We ran LAK ΔSCF on r2SCAN geometries on an Al atom (bonded to 4 O at 1.73 to 1.80 Å; 2.7 Å into the amorphous Al2O3 from the electrode's outer plane) in a stack of TiN(001)/amorphous Al<sub>2</sub>O<sub>3</sub>/TiN(001) (remark: atoms' shifts narrowly missed their lab check; one small model of the interface; the stack has a lower, rebuilt form; the oxide's binding energies are probably too high) and found that its aluminum 2p photoelectron binding energy E<sub>b</sub> below the Fermi level, calibrated to one experimental reference line is 75.37 eV. We ran PBEsol ΔSCF on r2SCAN geometries on an Al atom (bonded to 3 O at 1.77 to 1.85 Å and 2 Ru at 2.52 to 2.92 Å; 2.3 Å into the amorphous Al2O3 from the electrode's outer plane) in a stack of amorphous Al2O3 between Ru(0001) electrodes (remark: atoms' shifts narrowly missed their lab check; one small model of the interface; the stack has a lower, rebuilt form; the oxide's binding energies are probably too high) and found that its aluminum 2p photoelectron binding energy E<sub>b</sub> below the Fermi level, calibrated to one experimental reference line is 73.85 eV. When an Al atom (bonded to 1 O at 2.01 Å and 8 Ti at 2.74 to 3.12 Å; in the electrode's outer plane) in a stack of amorphous HfO2 between Ti3AlC(001) electrodes is calculated with r2SCAN ΔSCF (remark: atoms' shifts narrowly missed their lab check; one small model of the interface; the stack's own moments are left out), the aluminum 2p photoelectron binding energy E<sub>b</sub> below the Fermi level, calibrated to one experimental reference line is 72.55 eV. We ran r2SCAN ΔSCF on an Al atom (bonded to 5 O at 1.80 to 2.06 Å and 1 N at 1.99 Å; 2.1 Å into the amorphous Al2O3 from the electrode's outer plane) in a stack of TaN(001)/a-Al<sub>2</sub>O<sub>3</sub>/TaN(001) stack with 4.8 extra O atoms per nm² (remark: atoms' shifts narrowly missed their lab check; one small model of the interface; the stack has a lower, rebuilt form; the oxide's binding energies are probably too high) and found that its aluminum 2p photoelectron binding energy E<sub>b</sub> below the Fermi level, calibrated to one experimental reference line is 75.05 eV. We ran LAK ΔSCF on r2SCAN geometries on an Al atom (bonded to 4 O at 1.77 to 1.85 Å; 3.6 Å into the amorphous Al2O3 from the electrode's outer plane) in a stack of W(110)/amorphous Al<sub>2</sub>O<sub>3</sub>/W(110) stack (remark: atoms' shifts narrowly missed their lab check; one small model of the interface; the stack has a lower, rebuilt form; the oxide's binding energies are probably too high) and found that its aluminum 2p photoelectron binding energy E<sub>b</sub> below the Fermi level, calibrated to one experimental reference line is 75.72 eV.